Relaxed structures from a DFT study of these cases:
- a layer of atomic N on the Si/Ti-terminated C54-TiSi2(131) surface; axes a < b < c, 5.4 N atoms/nm²
- subsurface interstitial N under the Si/Ti-terminated C54-TiSi2(131) surface; axes a < b < c
- inward diffusion of N at the Si/Ti-terminated C54-TiSi2(131) surface; axes a < b < c
- outward diffusion of N at the Si/Ti-terminated C54-TiSi2(131) surface; axes a < b < c
- the transition state for diffusion of N into the Si/Ti-terminated C54-TiSi2(131) surface; axes a < b < c

They can include metastable forms, forms that only their symmetry keeps from distorting, and reference structures, such as a clean host or a free molecule. Many lattices were held, and may come from another functional. Learned potentials proposed many of the starting structures, and made any amorphous part.

A slab (4 N, 40 Si and 20 Ti atoms), relaxed in rev-vdW-DF2 with the first 18 atoms held:
64
Lattice="8.3057 0 0 -4.139 8.8658 0 0 0 23.3" pbc="T T F"
Si -1.577 3.965 5.5
Si 1.216 3.954 5.54
Ti 3.972 3.96 5.52
Ti -2.25 8.393 5.52
Si 0.507 8.398 5.5
Si 3.299 8.387 5.54
Si 0.493 1.588 6.075
Si 3.285 1.577 6.115
Ti 6.042 1.582 6.095
Ti -0.18 6.015 6.095
Si 2.576 6.021 6.075
Si 5.368 6.01 6.115
Ti -0.194 3.316 7.821
Si 2.562 3.321 7.801
Si 5.355 3.31 7.841
Si -0.868 7.743 7.841
Ti 1.889 7.749 7.821
Si 4.646 7.754 7.801
Si 4.608 0.958 8.307
Si -1.602 5.39 8.338
Ti 1.865 0.933 8.355
Si 7.413 0.937 8.389
Si 1.197 5.373 8.393
Ti 3.958 5.385 8.39
Si 1.163 2.596 10.122
Ti 3.951 2.649 10.101
Si 6.696 2.702 10.087
Ti -2.282 7.089 10.122
Si 0.482 7.119 10.074
Si 3.264 7.114 10.156
Si 2.531 4.671 10.477
Si 3.247 0.271 10.647
Si 0.476 0.276 10.691
Ti 6.002 0.324 10.716
Si 5.313 4.743 10.727
Ti -0.138 4.726 10.774
N 1.829 4.78 12.096
Si 2.536 1.969 12.318
Ti -0.236 2.006 12.418
Si 5.332 2.109 12.422
Si -0.896 6.504 12.483
Si 4.619 6.52 12.505
Ti 1.826 6.647 12.511
Si 0.381 8.662 12.907
Si -1.615 4.113 12.987
Ti 3.839 4.165 13.025
Si 3.274 8.584 13.033
Ti -2.31 8.546 13.06
Si 1.206 3.746 13.348
Si 6.59 1.543 14.56
Si 0.35 5.904 14.66
Si 1.025 1.398 14.838
Ti 3.887 1.446 14.784
Ti -2.273 5.812 14.777
Si 3.074 5.794 14.941
Ti -0.337 3.52 15.299
Si 5.225 3.53 15.316
Ti 1.647 8.057 15.296
Si -0.95 7.909 15.353
Si 2.446 3.525 15.491
Si -3.583 8.06 15.633
N 3.28 7.203 15.996
N 4.305 0.123 16.139
N -2.24 7.182 16.27

A slab (4 N, 40 Si and 20 Ti atoms), relaxed in rev-vdW-DF2 with the first 18 atoms held:
64
Lattice="8.3057 0 0 -4.139 8.8658 0 0 0 23.3" pbc="T T F"
Si -1.577 3.965 5.5
Si 1.216 3.954 5.54
Ti 3.972 3.96 5.52
Ti -2.25 8.393 5.52
Si 0.507 8.398 5.5
Si 3.299 8.387 5.54
Si 0.493 1.588 6.075
Si 3.285 1.577 6.115
Ti 6.042 1.582 6.095
Ti -0.18 6.015 6.095
Si 2.576 6.021 6.075
Si 5.368 6.01 6.115
Ti -0.194 3.316 7.821
Si 2.562 3.321 7.801
Si 5.355 3.31 7.841
Si -0.868 7.743 7.841
Ti 1.889 7.749 7.821
Si 4.646 7.754 7.801
Si 4.611 0.963 8.321
Si -1.607 5.392 8.318
Ti 1.867 0.939 8.368
Si 7.424 0.93 8.378
Si 1.203 5.362 8.384
Ti 3.948 5.374 8.376
Si 1.2 2.651 10.138
Ti 3.958 2.677 10.117
Si 6.727 2.669 10.098
Ti -2.272 7.113 10.108
Si 0.473 7.096 10.068
Si 3.278 7.094 10.143
Si 2.542 4.733 10.637
Si 5.371 4.737 10.639
Si 0.458 0.303 10.672
Si 3.262 0.293 10.696
Ti 6.013 0.287 10.696
Ti -0.165 4.715 10.754
Ti -0.207 2.019 12.443
Si 5.364 2.004 12.435
Si 2.528 2.062 12.369
Ti 1.843 6.449 12.434
Si 4.699 6.502 12.358
Si -0.888 6.447 12.467
Ti 3.971 4.135 12.918
Si 0.436 8.553 12.888
Si -1.651 4.053 12.991
Si 3.285 8.489 13.045
Ti -2.28 8.563 13.026
Si 1.132 4.046 13.258
N 2.523 5.071 13.824
Si 6.639 1.426 14.602
Si 1.172 1.505 14.698
Ti -2.391 5.829 14.709
Si 0.118 5.884 14.712
Ti 3.899 1.37 14.808
Ti -0.344 3.449 15.349
Si 5.157 3.53 15.313
Ti 1.617 7.937 15.286
Si -1.128 7.923 15.395
Si 3.192 5.166 15.462
Si 4.384 8.016 15.553
N 3.126 6.855 15.948
N 0.143 8.827 16.137
Si 2.214 3.034 16.234
N -2.504 7.24 16.179
